monoclinic Cd2Mg2S3Te in #6
functional: r²SCAN
cell volume per atom: 26.4 Å^3/atom